We ran GGA-PBEsol on PdCu2Al (space group F-43m, No. 216) and found that its density of states within about 0.2 eV of the Fermi level is 0.322 states/eV per atom, its mean Fermi velocity is 10.49 10⁵ m/s, its elastic constant C11 is 163.9 GPa, its elastic constant C12 is 165.9 GPa, its elastic constant C44 is 95.02 GPa and its Drude plasma energy (mean over directions) is 8.608 eV.
When V3Cr (space group P4/mmm, No. 123) is calculated with GGA-PBEsol, the density of states within about 0.2 eV of the Fermi level is 1.410 states/eV per atom, the mean Fermi velocity is 3.762 10⁵ m/s, the elastic constant C11 is 322.6 GPa, the elastic constant C12 is 164.8 GPa, the elastic constant C13 is 159.4 GPa and the elastic constant C33 is 321.8 GPa.
We ran M06-SX on B2 IrAl (+1.5% biaxial strain in the (110) plane) and found that its density of states within about 0.2 eV of the Fermi level is 0.129 states/eV per atom, its energy relative to the unstrained cell is 7.529 meV/atom and its mean in-plane stress, positive in tension is 6.707 GPa.
When LaPdZnGe2 (space group I-4m2) is calculated with HSE06 hybrid DFT, the density of states within about 0.2 eV of the Fermi level is 0.189 states/eV per atom.
We ran AM05 on VSi2 (vanadium disilicide) (space group Fddd, No. 70) (-1% biaxial strain in the (100) plane) and found that its density of states within about 0.2 eV of the Fermi level is 0.504 states/eV per atom, its energy relative to the unstrained cell is 3.698 meV/atom and its mean in-plane stress, positive in tension is -4.851 GPa.
When rock-salt zirconium mononitride (+0.8% biaxial strain in the (110) plane) is calculated with AM05, the density of states within about 0.2 eV of the Fermi level is 0.336 states/eV per atom and the mean Fermi velocity is 10.03 10⁵ m/s.
When PdPtH6 (space group R-3, No. 148) is calculated with TM, the density of states within about 0.2 eV of the Fermi level is 0.146 states/eV per atom.
We ran GGA-PBEsol on BaLuTe2 (space group P4/mmm, No. 123) (on the lattice of BaLaTe2) and found that its density of states within about 0.2 eV of the Fermi level is 0.568 states/eV per atom, its mean Fermi velocity is 5.505 10⁵ m/s, its Drude plasma energy (mean over directions) is 3.798 eV, its Drude plasma energy (in the basal plane) is 3.816 eV, its Drude plasma energy (along c) is 3.761 eV and its resistivity times mean free path, ρλ (mean over directions) is 20.88 10⁻¹⁶ Ω m².
We ran SG4 on Sc4Mo2AsTe (space group Cmmm, No. 65) and found that its density of states within about 0.2 eV of the Fermi level is 1.133 states/eV per atom.
When PtAu2Cu4 (space group I4/mmm, No. 139) is calculated with GGA-PBEsol, the density of states within about 0.2 eV of the Fermi level is 0.328 states/eV per atom, the shear modulus (Hill average) is 55.59 GPa, the Young's modulus (Hill average) is 149.8 GPa, the elastic constant C11 is 237.0 GPa, the elastic constant C12 is 106.0 GPa and the elastic constant C13 is 147.3 GPa.
We ran r2SCAN meta-GGA on Ba2AuO4 (space group I4/mmm, No. 139) and found that its density of states within about 0.2 eV of the Fermi level is 0.074 states/eV per atom.
We ran r2SCAN meta-GGA on hafnium indium carbide MAX phase (at 12 GPa) and found that its density of states within about 0.2 eV of the Fermi level is 0.227 states/eV per atom.
When AgZnSn (space group F-43m, No. 216) is calculated with HSE06 hybrid DFT, the density of states within about 0.2 eV of the Fermi level is 0.309 states/eV per atom, the mean Fermi velocity is 13.05 10⁵ m/s, the shear modulus (Hill average) is 10.75 GPa, the Young's modulus (Hill average) is 30.42 GPa, the elastic constant C11 is 66.29 GPa and the elastic constant C12 is 56.64 GPa.
We ran r2SCAN meta-GGA on LaScP (space group I4/mmm, No. 139) and found that its density of states within about 0.2 eV of the Fermi level is 1.174 states/eV per atom, its shear modulus (Hill average) is 35.01 GPa, its Young's modulus (Hill average) is 90.88 GPa, its elastic constant C11 is 122.6 GPa, its elastic constant C12 is 50.57 GPa and its elastic constant C13 is 49.91 GPa.
We ran DFT-LDA on MoRu3Si2 (space group P4/mmm) and found that its density of states within about 0.2 eV of the Fermi level is 0.409 states/eV per atom.
We ran DFT-LDA on InGa2N2As (space group P3m1, No. 156) (+3.6% biaxial strain in the (10-10) plane, other dimensions held) and found that its density of states within about 0.2 eV of the Fermi level is 0.115 states/eV per atom.
When AgZnBi (space group C2/m, No. 12) is calculated with GGA-PBEsol, the density of states within about 0.2 eV of the Fermi level is 0.224 states/eV per atom, the shear modulus (Hill average) is 19.38 GPa, the Young's modulus (Hill average) is 52.75 GPa, the Poisson's ratio (Hill average) is 0.361, the longitudinal speed of sound in a polycrystal is 3.030 km/s and the transverse speed of sound in a polycrystal is 1.412 km/s.
When PtTe5 (space group P2/m, No. 10) (+3.38% shear strain between [010] and [100]) is calculated with GGA-PBEsol, the density of states within about 0.2 eV of the Fermi level is 0.306 states/eV per atom, the energy relative to the unstrained cell is 3.831 meV/atom and the shear stress is 1.307 GPa.
When PtSeTe (space group P-3m1, No. 164) is calculated with HSE06+D3(BJ), the density of states within about 0.2 eV of the Fermi level is 0.279 states/eV per atom.
We ran r2SCAN+SOC on ordered W0.375Mo0.625 (space group P-4m2, No. 115) (on the lattice of Ta3Mo5) (remark: doubtful: the average over energy may be far from the value at the Fermi level itself, and can even change the other way) and found that its density of states within about 0.2 eV of the Fermi level is 0.502 states/eV per atom.
We ran GGA-PBEsol on Pd4Au3Al (space group I4/mmm) and found that its density of states within about 0.2 eV of the Fermi level is 0.207 states/eV per atom, its shear modulus (Hill average) is 49.89 GPa, its Young's modulus (Hill average) is 137.4 GPa, its elastic constant C11 is 238.4 GPa, its elastic constant C12 is 135.1 GPa and its elastic constant C13 is 178.2 GPa.
When MoB3 (space group R-3m) (+2.4% biaxial strain in the (0001) plane) is calculated with WC, the density of states within about 0.2 eV of the Fermi level is 0.121 states/eV per atom.
When PdGaAl (space group F-43m, No. 216) is calculated with GGA-PBEsol, the density of states within about 0.2 eV of the Fermi level is 0.373 states/eV per atom, the mean Fermi velocity is 10.94 10⁵ m/s, the shear modulus (Hill average) is 26.62 GPa, the Young's modulus (Hill average) is 74.29 GPa, the elastic constant C11 is 144.7 GPa and the elastic constant C12 is 104.8 GPa.
When RhIr2Mg3 (space group P4/mmm) (on the lattice of RhNi2Mg3) is calculated with rVV10, the density of states within about 0.2 eV of the Fermi level is 0.763 states/eV per atom.